stibnite Sb2S3 [Pnma], Ge on Sb's site, on the 4c site with 5 S neighbours at a mean 2.70 Å | r2SCAN+rVV10 | nearest-neighbor Ge-S distance (charge state +1) 2.20 Å | magnitude of the Ge displacement from its lattice site for defect charge +1 0.97 Å